First-principles data

Formula; Case; Functional; Remark; Binding energy relative to interstitial F 3.8 Å into amorphous SiO2, bound positive, Fermi level at the amorphous InGaZnO4 valence band edge [eV]
V_O with added F near the a-SiO2/a-InGaZnO4 interface; 1.6 Å into the a-SiO2 from interface 1; HSE06; "one site in one model; includes a wider rearrangement of the stack; not checked against measurements"; 2.82